When monoclinic Zn3Cd3Se2Te4 [Pm] is calculated with PET-MAD-S 1.6 (machine-learned potential), the formation energy is -0.64 eV/atom.